Computed values

RuAl(110) (clean surface), surface Al atom (bonded to 6 Ru and 3 Al, and to S of the adsorbate; level with the adsorbate-free surface's top heavy atom) beside intact adsorbed COS, surface coverage 1.00 nm⁻²; r²SCAN ΔSCF on r²SCAN+rVV10 geometries (remark: its lab check passed, but had no case like this; its calibration, in a metal, may not carry over; at best metastable, as a reacted form is lower); Al 2p3/2 core-electron binding energy (CEBE) from E_F on a scale anchored to one measured line: 72.15 eV
NiAl(110) slab with Al/Ni termination carrying adsorbed Al(N(CH3)2)2; rev-vdW-DF2; sum of net atomic Bader charges over the adsorbate: 0.25 e; adsorption-induced work function shift Δφ for a surface area of 0.94 nm² per adsorbate: -1.39 eV; highest harmonic vibrational frequency of the adsorbate: 2979 cm-1
HCl adsorbed on Al-terminated θ-CuAl2(001) precovered with 13.7 O per nm², 1.46 nm² cell; optB88-vdW//rev-vdW-DF2 (remark: the same calculation in rev-vdW-DF2 missed its lab check on clean surfaces; the surface itself rearranges; the layer rearranges into a lower form than its reference; an adsorbed state may be short-lived; the layer has a lower arrangement that the search missed; may include a further rebuilding of the surface); ΔE_ads (negative for stable adsorption): 0.17 eV
F2 on hydroxylated monoclinic ZrO2(-111) with 4.5 bridging OH per nm², coverage 0.75 per nm², reacted: split into 2 × F (on Zr), 1 F-F bond opened; RPBE-D3//r²SCAN+rVV10 (remark: not checked against measurements); energy of reactive adsorption from the gas phase, negative for exothermic adsorption: -3.76 eV
H-terminated Si(100)-(2×1), one H per dimer atom, etch step (*Si)2(*SiH)SiH + HF(g) + HF(g) → (*Si)2(*SiH)SiF + HF(g) + H2(g) (HF replacing H, with a second HF as the proton's relay), A = 1.18 nm² per surface cell; transition-state theory on HSE06-D3(BJ)//r²SCAN+rVV10 (remark: r2SCAN+rVV10 missed its lab check on barriers); log10 k (k in s⁻¹) at 25 °C, starting from the adsorbed state: -8.7; log10 k (k in s⁻¹) at 250 °C, starting from the adsorbed state: -0.1; log10 k (k in s⁻¹) at 600 °C, starting from the adsorbed state: 4.5
wurtzite-type Al0.75Sc0.25N containing Si at 12.5% of cation sites and charge-balancing cation vacancies at 4.17% of cation sites, zero stress, one Al28Sc12Si6N48 special quasirandom structure (SQS); HSE06 (remark: this method missed its lab check); computed electronic band gap (counting any defect levels): 3.79 eV
bare Ru(0001) surface, tetrakis(tert-butoxo)hafnium adsorbed, slab cell with a surface area of 1.57 nm²; r²SCAN+rVV10; non-dissociative adsorption energy (negative if bound): -2.90 eV
a-In–Ga–Zn–O with cation ratio In:Ga:Zn = 2:1:2, O atom (bonded to 2 In, 1 Ga and 1 Zn; 3.03 Å from the defect) at interstitial H (charge -1; as H on metal; nearest metals Ga at 1.7 Å, Ga at 1.8 Å, In at 2.7 Å, Zn at 3.0 Å and Ga at 3.3 Å); r2SCAN (remark: such values missed their lab check; a learned potential made the glass; usually not the lowest form at this charge); ¹⁷O quadrupole coupling C_Q (eQV_zz/h): 1.74 MHz; quadrupole asymmetry parameter η: 0.53
the gas-phase reaction Ge(NH2)2(NMe2)2 → Ge(NH2)(NMe2)2 + NH2; a collision-limit estimate on PBE0-D3(BJ) (remark: not checked against measurements); upper bound on log10(k∞/s⁻¹) at 200 °C: -18.9; upper bound on log10(k∞/s⁻¹) at 300 °C: -12.3; upper bound on log10(k∞/s⁻¹) at 400 °C: -7.6
HfN (Fm-3m), Al migration by the vacancy mechanism, on N's site, paired with a vacancy of N; HSE06 on r²SCAN geometries (remark: not checked against measurements; a hybrid on so coarse a k-mesh is unreliable in a metal; activation energies built on it missed their lab check); migration energy for three-dimensional diffusion: 2.85 eV; energy of the highest solute–vacancy exchange transition state above the lowest-energy solute–vacancy pair: 2.85 eV
gaseous Ir(hfac), name: (hexafluoroacetylacetonato)iridium; ωB97M-V//ωB97X-D3(BJ) (remark: spin-contaminated); anion relaxation energy (E_relaxed − E_neutral geometry): -0.32 eV
the bcc Mo(110) / 7.8 C atoms per nm² / fcc Cu(111) junction, listed from the bottom up, matched at 11:14 surface cells, strained by up to 1.7%, each crystal's close-packed rows turned from the last one's by 4°; r2SCAN (remark: an idealized interface; a lower structure may exist); Bader net charge per nm² of interface, C: -11.4 e/nm²
cobalt disilicide (#225), free-standing (100) nanofilm (thickness 0.71 nm), 5-atomic-layer slab with two Si-terminated surfaces; PBEsol on rescaled r²SCAN geometries (remark: this method missed its lab check on elements' work functions); workfunction ϕ: 4.89 eV
gas-phase dissociation WF5(OSiMe3)⁺ → WF5⁺ + OSiMe3; ωB97M-V//ωB97X-D3(BJ) (remark: not checked against measurements); dissociation energy at 0 K: 3.76 eV
wz-GaN:Sr,Sn with 4.17% Sr and 4.17% Sn as percentages of all cation sites, zero stress, one Ga44Sr2Sn2N48 special quasirandom structure (SQS); PBEsol (remark: the same calculation in HSE06 missed its lab check); computed electronic band gap (counting any defect levels): 1.33 eV
the gas-phase dissociative electron attachment e⁻ + HfCl3(NH2) → HfCl2(NH2) + Cl⁻; r²SCAN-D4//ωB97X-D3(BJ) (remark: not checked against measurements); 0 K thermochemical threshold energy: 1.70 eV
a-In–Ga–Zn–O with cation ratio In:Ga:Zn = 1:3:6, H atom (neighbours Ga at 1.73 Å (which has 3 O), Zn at 1.73 Å (4 O); nearest O at 2.61 and 2.62 Å) at an O vacancy holding one H (charge 0; as H on metal; the missing O was bonded to 2 Ga and 1 Zn; nearest metals Ga at 1.8 Å, Zn at 2.0 Å, Ga at 2.4 Å, Zn at 2.5 Å and Zn at 3.1 Å); HSE06 on r²SCAN geometries (remark: not checked against measurements; a learned potential made the glass; it may ionize in a larger cell; this form is never the stable one in HSE06); ¹H Fermi contact hyperfine coupling: 155 MHz; A_min(¹H) (hyperfine principal value of smallest magnitude): 150 MHz; ¹H HFCC (intermediate-magnitude principal component): 151 MHz; ¹H A-tensor principal value (largest by absolute value): 165 MHz
4H-silicon carbide (#186), C vacancy, 4H structure, k site of the C sublattice, defect charge +2, phonon-carrier scattering excluded, isotropic average; PBEsol (partly with r²SCAN force constants) + T-matrix and Boltzmann transport (remark: the same calculation in r2SCAN missed its lab check on dopants that give free carriers; the defect's scattering is probably a little low; rough, as it's largely extrapolated to long waves; from a small supercell, whose images affect the defect strongly; a lower structure may have been missed; this charge state may not be the stable one); lattice thermal conductivity κ_L (300 K, 1e21 defects/cm³): 68.4 W/(m K)
gaseous MoF4Cl2, name: dichlorotetrafluoromolybdenum; ωB97M-V//ωB97X-D3(BJ); weight of Cl-centered 3p orbitals in the vertical-ionization hole orbital: 87 %; weight of F-centered 2p orbitals in the vertical-ionization hole orbital: 10 %; r_rms (ionized orbital, vertical ionization): 1.4 Å
aqueous conversion of [Fe(C3H11N2)(OH)(H2O)4]³⁺ (octahedral, sextet, ligand bound by 1 amine N, protonated at amine N) to [Fe(C3H11N2)(OH)(H2O)3]³⁺ (trigonal bipyramidal, sextet, ligand bound by 1 amine N, protonated at amine N), balanced by liquid water; ligand, in any protonation state: 1,3-diaminopropane; PBE0-D3(BJ)/SMD//B3LYP-D4 with no outer waters (remark: not checked against measurements); standard Gibbs energy difference (products − reactants) at 25 °C: 22.9 kJ mol⁻¹
4-atom copper cluster on oxygen-covered Mo(110) (1/2 monolayer, three-fold hollows, 2×1), most stable cluster geometry obtained, surface reaction not included; r²SCAN+rVV10 (remark: this method missed its lab check; a larger cell may hold a lower, longer shape; rests on an intact structure that is metastable against reacting with the surface); dissociation energy into adsorbed 2-atom and 2-atom clusters: 0.41 eV
adsorbed MoO2Cl2 on a bare α-MoO3 (010) surface, molecular adsorbate, areal density 0.77 nm⁻²; r²SCAN+rVV10; adsorption-induced deformation energy of the surface: 0.03 eV; adsorbate distortion energy: 0.04 eV; interaction energy between the deformed adsorbate and the deformed surface: -0.59 eV; nonlocal dispersion contribution to the adsorption energy: -0.33 eV; ΔZPVE upon adsorption: 0.02 eV; highest harmonic wavenumber of the adsorbate: 1031 cm-1
InEt3 adsorbed on bare wurtzite ZnO(10-10), molecular adsorbate, areal density 0.75 nm⁻²; HSE06-D3//r²SCAN+rVV10 (remark: not checked against measurements; partly dissociated, with a bond stretched by over 18%; at best metastable, as a reacted form is lower in r2SCAN+rVV10); binding energy to the surface (negative if bound): -2.28 eV
silyl-transfer reaction RuOF4 + SiH4 → RuO(SiH3)F3 + HF in the gas phase; ωB97X-D3(BJ) (remark: a species has a lower, rearranged form); length of the new ruthenium–silicon bond in the first reaction product: 2.41 Å; Ru-Si Mayer BO (bond formed, product 1): 0.81; Hirshfeld partial charge on the Ru atom of the first product: 0.77 e